Calculated properties

lead zirconium oxide (Pb2ZrO4) (#139) / r2SCAN+rVV10 / magnetic moment per atom 0.00 μB/atom
Cu4CrTeBr6 (#119) / r2SCAN+U / magnetic moment per atom 0.32 μB/atom
wolframite-type scandium orthotantalate / PBE / magnetic moment per atom 0.00 μB/atom
intermetallic CaY2Pt (#62) / PBE / magnetic moment per atom 0.00 μB/atom
yttrium cobalt rhodium silicide (YCo2RhSi2) (#74) / r²SCAN / magnetic moment per atom 0.00 μB/atom
aluminum tungsten oxide (AlWO4) (#12) / r2SCANh / magnetic moment per atom 0.00 μB/atom
spinel LiTi2O4 / r²SCAN (remark: the magnetic order is undecided) / magnetic moment per atom 0.09 μB/atom
Mg2MnCrO6 (R3) / r2SCAN+U / magnetic moment per atom 0.50 μB/atom
LiCo2Se2 (Cmcm) / r²SCAN / magnetic moment per atom 0.00 μB/atom
tungsten ruthenium boride (WRuB4) (#187) / r²SCAN / magnetic moment per atom 0.00 μB/atom
PdSe2 (C2/c) / r2SCAN+rVV10 / magnetic moment per atom 0.00 μB/atom
CuSe2Cl (#24) / r2SCAN+rVV10 / magnetic moment per atom 0.00 μB/atom
lithium manganese chromium sulfide (Li3Mn2Cr3S8) (#164) / r2SCAN+rVV10 / magnetic moment per atom 0.56 μB/atom
gadolinium uranium oxide (Gd2UO5) (#166) / r²SCAN / magnetic moment per atom 1.50 μB/atom
Mg2TeSe (I-42d) / HSE06+D3 / magnetic moment per atom 0.00 μB/atom
Ni2V2O7 (C2/m) / r2SCAN+U / magnetic moment per atom 0.00 μB/atom
lithium molybdenum oxide (LiMo2O4) (#74) / r2SCAN+U / magnetic moment per atom 0.00 μB/atom
potassium silver fluoride (K2Ag2F9) (#8) / r²SCAN (remark: the magnetic order is undecided) / magnetic moment per atom 0.08 μB/atom
CoPd2 (Immm) / PBE / magnetic moment per atom 0.89 μB/atom
CsS3I (#160) / r²SCAN / magnetic moment per atom 0.00 μB/atom
dicesium uranium hexabromide (Cs2UBr6) (#139) / r2SCAN+rVV10 (remark: the magnetic order is undecided) / magnetic moment per atom 0.00 μB/atom
LiAlGeO4 (#74) / r²SCAN / magnetic moment per atom 0.00 μB/atom
intermetallic ThNiBe (#62) / r²SCAN / magnetic moment per atom 0.00 μB/atom
thallium strontium tantalum oxide (Tl2SrTa2O7) (#139) / r2SCAN+rVV10 / magnetic moment per atom 0.00 μB/atom